First-principles data

We ran r2SCAN+rVV10 on Mn2VSe3 (P21/m) and found that its D(E_F) is 0.26 per eV per atom.